Q: What does DFT-r2SCAN give for HfNbCGe (P-3m1, #164) ((11-20) in-plane biaxial strain of +1.2%)?
A: The (11-20) out-of-plane strain is -0.990 %.

Task: estimate the DFT-r2SCAN result for the zinc sulfide ZnS (P3m1, #156) ((11-20) in-plane biaxial strain of -2.4%).
Answer: (11-20) out-of-plane strain 2.042 %

Q: What does DFT-r2SCAN give for the radium molybdenum fluoride RaMoF6 (R-3m, #166) ((11-20) in-plane biaxial strain of -2%)?
A: The (11-20) out-of-plane strain is 1.401 %.

Q: What does DFT-r2SCAN give for SnGe2SeTe2 (P-3m1, #164) ((11-20) in-plane biaxial strain of +2%)?
A: The (11-20) out-of-plane strain is -1.121 %.

Task: estimate the DFT-HSE06 result for Zr3Pt2NiGe3 (P3m1) (-0.5% biaxial strain in the (11-20) plane).
Answer: (11-20) out-of-plane strain 0.399 %

Task: estimate the DFT-PBEsol result for hexagonal Gd2O3 (P-3m1) (+1.6% biaxial strain in the (11-20) plane).
Answer: (11-20) out-of-plane strain -1.546 %

Q: What does DFT-HSE06 give for Pb4Mg2Se5Te (P-3m1, #164) ((11-20) in-plane biaxial strain of +2.4%)?
A: The (11-20) out-of-plane strain is -1.943 %.

Task: estimate the DFT-r2SCAN result for Cd5Hg3S8 (P3m1) (+0.8% biaxial strain in the (11-20) plane).
Answer: (11-20) out-of-plane strain -0.917 %